Calculated properties

At the GGA-PBEsol level, a (11-20) slab of TiBi₂AlO₆ [R-3] (d_slab = 11.1 Å) shows a VBM depth below vacuum of 4.72 eV.
According to PBE+rVV10L, the (11-20) surface of BAlAsSb [R3m] (7.8 Å film) has a VBM depth below vacuum of 4.99 eV.
According to HSE, a free-standing 2D crystal of PbSb₂Te₄ [R-3m] (number of layers: 2) has a VBM depth below vacuum of 4.97 eV.
According to GGA-PBE, a (010) slab of HfZrS₄ [P2₁/m] (d_slab = 3.8 Å) has a VBM depth below vacuum of 6.40 eV.
According to GGA-PBEsol, a (101) slab of SrBaH₄ [P4/mmm] (d_slab = 3.5 Å) has a VBM depth below vacuum of 4.39 eV.
At the revPBE+D3 level, a (11-20) slab of NaAuSe [P6₃/mmc] (d_slab = 4.4 Å) shows a VBM depth below vacuum of 3.35 eV.
According to GGA-PBEsol, the (0001) surface of ilmenite-type MgGeO3 [R-3] (9.2 Å film) has a VBM depth below vacuum of 5.85 eV.
According to LDA, a (11-20) slab of SnGe [R-3m] (8.6-Å-thick slab passivated with hydrogen) has a VBM depth below vacuum of 4.61 eV.
According to HSE06@PBE, the (11-20) surface of GaAlP2 [R3m] (7.8 Å film) has a VBM depth below vacuum of 6.02 eV.
At the r²SCAN+D3(BJ) level, a sheet of BiAsSe2Te [R3m] (3 layers) (remark: doubtful) shows a VBM depth below vacuum of 5.67 eV.
According to GGA-PBE, the (110) surface of InN [F-43m] (5.4 Å film) has a VBM depth below vacuum of 5.14 eV.
At the r²SCAN+D3(BJ)-ATM level, the (11-20) surface of Sc3AlN4 [R-3m] (4.6 Å film) shows a VBM depth below vacuum of 3.44 eV.
At the HSE06+D4 level, a (100) slab of Mg₃Zn₂O₅ [C2/m] (d_slab = 8.6 Å) shows a VBM depth below vacuum of 5.39 eV.
When the (110) surface of AlSb (F-43m) is measured, the ionisation energy is 5.15 eV (single crystal, (110) face, photoelectric threshold). At the GGA-PBE level, a (110) slab of AlSb [F-43m] (d_slab = 4.4 Å) shows a VBM depth below vacuum of 5.13 eV.
At the HSE06@PBE level, a (010) slab of HfZrO₄ [P2₁/m] (d_slab = 7.2 Å) shows a VBM depth below vacuum of 7.17 eV.
According to GGA-PBEsol, the (010) surface of AlNbO4 [Pbcn] (16.9 Å film) has a VBM depth below vacuum of 6.83 eV.